DFT results

Au5In (space group Cmmm) by r2SCAN -> volume 18 Å³ per atom